Calculated properties

the (10-10) ordered ZnS0.5Se0.5 surface in No. 186 (6.7 Å film) was studied in PBE0@PBE, where its conduction band minimum below the vacuum level equals 3.07 eV. Within rev-vdW-DF2, CdI2-type FeI2 is found to have a lattice parameter a of 3.962 Å, a unit-cell parameter c of 6.700 Å, a D_calc of 5.645 g cm⁻³, a nearest-neighbor distance averaged over all atoms of 2.803 Å and an average interlayer spacing of 6.700 Å. Experiment gives it a = 4.05 Å (CdI2 type) and a density of 5.32 g/cm³. The (110) surface of tetragonal SiS2 in I-42d (12.0 Å film) was studied in PBE+D3(BJ), where its conduction band minimum below the vacuum level equals 4.31 eV. A lead-on-gallium substitution (Pb_Ga) in Sc2InGaN4 in No. 11 (1 in 4) was studied in GGA-PBEsol, where its calculated largest energy gap near the Fermi level equals 0.835 eV and its calculated gap between the highest occupied and lowest unoccupied levels equals 0.000 eV. A neutral gallium monovacancy (V_Ga) (site 2 of 2) in Ga2InN3 in No. 156 (24-atom cell, from the pure elements) was studied in DFT-LDA (remark: doubtful: it includes the strain energy of another functional's geometry), where its defect formation enthalpy ΔHf equals 7.15 eV. A bismuth-on-selenium substitution (Bi_Se) (next to 3 Ta) in TaMoSe4 in No. 187 (1 in 16) was studied in optB86b-vdW, where its density of states within about 0.4 eV of the Fermi energy equals 0.311 states/eV per atom. Within DFT-LDA, ordered AlSb0.75P0.25 in No. 215 is found to have a calculated E_gap of 0.70 eV. An iodine-on-selenium substitution (I_Se) in HfSSe in No. 10 (1 in 8) was studied in PBE+D3(BJ), where its calculated largest energy gap near the Fermi level equals 0.475 eV and its calculated gap between the highest occupied and lowest unoccupied levels equals 0.000 eV. Within MACE-MPA-0 (machine-learned potential), PbSiGe2 in No. 160 (remark: without LO-TO splitting) is found to have an ω_max(Γ) of 306 cm⁻¹. Within GGA-PBE, a neutral nitrogen-on-phosphorus antisite (N_P) (site 2 of 2) in In3NPAs in No. 156 (36-atom cell) is found to have an average displacement of first-nearest-neighbor atoms away from the defect site of -0.298 Å and a maximum change in position of a host atom of 0.328 Å. Within r²SCAN, the (010) ordered Ga0.75Al0.25N surface in No. 8 (8.0 Å film) is found to have an ionization potential (IP) of 6.00 eV. Within r²SCAN, the (100) SnSi2 surface in No. 74 (8.1 Å film, hydrogen-capped) is found to have a conduction band minimum below the vacuum level of 3.70 eV.